Computed values

Task: estimate the WC result for Pb4SSe2Te [Cmmm] (remark: doubtful: it includes the strain energy of another functional's geometry).
Answer: ΔE relative to the P2/m configuration -16.58 meV/atom

Q: What does DFT-LDA give for orthorhombic TaTiGe₂Si₂ [F222]?
A: The DOS near EF (about ±0.2 eV) is 0.282 states/eV per atom.

Q: What does LDA+U give for cubic ThCs₂I₆ [Fm-3m]?
A: The calculated electronic band gap is 2.89 eV.

Task: estimate the EAM (force field) result for tetragonal Al₅PtTi₄ [P4/mmm] (remark: doubtful: it relaxed to a cell whose proportions differ from the given one's by over 8%).
Answer: arithmetic mean of the Voigt and Reuss shear moduli 27.82 GPa, aggregate Young's modulus Y (VRH) 75.32 GPa, c11 169.5 GPa, c12 56.43 GPa, c13 69.27 GPa and c33 85.59 GPa

Q: What does HISS give for orthorhombic PdPtNi₄Mn₂ [Pmmm] (+1.5% (001) biaxial strain)?
A: The total magnetic moment per atom is 1.63 Bohr magnetons per atom.

Task: estimate the DFT (PBEsol) result for orthorhombic ZnSiP₂ [Pna2₁] ([100] axis strained uniaxially by +0.75%).
Answer: calculated electronic band gap 1.39 eV
In experiments on unstrained ZnSiP2 (chalcopyrite, I-42d), the band gap is 2.15 eV (single crystal, 77 K, pseudodirect, lowest of three valence bands, polarized optical absorption).

Q: What does DFT (PBEsol) give for tetragonal CoTaSi [P4/nmm]?
A: The DOS near EF (about ±0.4 eV) is 0.649 states/eV per atom and the ΔE relative to the F-43m configuration is 534.9 meV/atom.

Task: estimate the HSE06 hybrid DFT result for orthorhombic CdLaCsSe₃ [Cmcm].
Answer: calculated direct band gap 3.087 eV

Task: estimate the PET-OMat-S (machine-learned potential) result for monoclinic SnZnAg₂S₃Te [Cm] (Cm atomic arrangement with 50% mixed pairs).
Answer: total energy minus that of the Cm configuration in which 100% of pairs are unlike 33.34 meV/atom

Q: What does DSH give for tetragonal Mg₄CsSbAs₂ [P4/mmm] (+1% (100) biaxial strain)?
A: The calculated electronic band gap is 1.78 eV.

Q: What does PBEsol+DMFT give for orthorhombic Al₂NiCo₂IrMn₂ [Imma]?
A: The calculated electronic band gap is 0.00 eV.

Q: What does r2SCAN+D3(BJ) give for monoclinic C₁₈H₁₄N₂S₄ [P2₁/c]?
A: The minimum first-shell distance around S is 1.720 Å and the distance from S to its farthest first-shell neighbor is 1.742 Å.

Task: estimate the HSE06 hybrid DFT result for tetragonal Al₃CoCu₂ [P4/mmm].
Answer: DOS near EF (about ±0.2 eV) 0.120 states/eV per atom, degree of spin polarisation around EF 15.00 % and largest on-site spin moment 1.075 μ_B

Task: estimate the DFT (PBEsol) result for L12 Co₃Ta [Pm-3m].
Answer: E_f -0.27 eV atom⁻¹

Task: estimate the r2SCAN meta-GGA result for Ca3Zn2As4 [C2/m].
Answer: lattice parameter along the a axis 15.43 Å, length of lattice vector b 4.169 Å, unit-cell parameter c 6.748 Å, ρ 4.577 g/cm^3, average nearest-neighbour interatomic distance 2.683 Å and β (conventional cell) 113.0 °

Task: estimate the DFT (PBEsol) result for tetragonal Ni₉Fe₂Ge [P4/mmm].
Answer: c13 175.9 GPa, c33 301.9 GPa, c44 131.3 GPa, largest on-site spin moment 2.886 μ_B, ν (Hill average) 0.302 and speed of sound (longitudinal, polycrystalline) 6.204 km s⁻¹

Task: estimate the G0W0+BSE result for PbSrTi2O6 [I-42m] (at 4 GPa).
Answer: refractive index at λ = 589 nm from the Bethe–Salpeter equation 2.577
Experiment gives Pb0.5Sr0.5TiO3 (alloy) a refractive index of 2.27 (film, at 532 nm).

Task: estimate the SevenNet-l3i5 (machine-learned potential) result for orthorhombic RuGe₃O₈ [Immm].
Answer: V/N 10.1 Å³/atom

Q: What does r2SCAN meta-GGA give for Ir3Fe [Cmcm] (+1% biaxial strain in the (001) plane)?
A: The total magnetic moment per atom is 0.00 Bohr magnetons per atom.

Q: What does r2SCAN meta-GGA give for rhombohedral Al₂SnC [R-3m]?
A: The V/N is 16.1 Å³/atom.

Q: What does rev-vdW-DF2+SOC give for rhombohedral VHf₃Te₈ [R-3m] (remark: doubtful)?
A: The total magnetic moment per atom is 0.00 Bohr magnetons per atom.

Task: estimate the r2SCAN meta-GGA result for rhombohedral AlCrF₆ [R-3] (remark: doubtful: it includes the strain energy of another functional's geometry).
Answer: E_f -3.45 eV atom⁻¹

Task: estimate the r2SCAN-L result for orthorhombic Pd₃S [Cmcm] (+1% (010) biaxial strain).
Answer: calculated electronic band gap 0.00 eV

Q: What does evGW0@r2SCAN give for tetragonal Ga₅As₂Sb₃ [I-4m2] (+2.4% strain along [110], no Poisson relaxation)?
A: The calculated direct band gap is 0.744 eV.